Calculated properties

Crystal; Symmetry; Case; Functional; Result
BeCo2Ge2; I4/mmm; spin polarisation off; r2SCAN; "mass density 7.80 g/cm^3; cohesive energy 4.03 eV atom⁻¹; Fermi-level density of states 0.666 per eV per atom"
TaSrKO4; Cmcm; -; r2SCAN; "mass density 6.05 g/cm^3; cohesive energy 6.11 eV atom⁻¹"
NiMn2Cr2Se6; P-3m1; -; r2SCAN+rVV10; "mass density 5.82 g/cm^3; cohesive energy 3.96 eV atom⁻¹; Fermi-level density of states 0.121 per eV per atom"
In2PdSe4; C2/m; -; r2SCAN+rVV10; "mass density 5.96 g/cm^3; formation energy with respect to competing phases 75 meV/atom; cohesive energy 3.45 eV atom⁻¹"
Si4As2O11; Cm; -; r2SCAN+rVV10; "mass density 2.75 g/cm^3; cohesive energy 5.81 eV atom⁻¹"
Nb5Li11Na4O20; I-4; -; HSE06; mass density 3.24 g/cm^3
Zr2Cu; I4/mcm; -; PBE; "mass density 7.10 g/cm^3; formation energy with respect to competing phases 23 meV/atom; cohesive energy 5.43 eV atom⁻¹; Fermi-level density of states 1.40 per eV per atom"
Tl2NiMnO6; P21/c; -; r2SCAN+U; "mass density 9.34 g/cm^3; formation energy with respect to competing phases 25 meV/atom"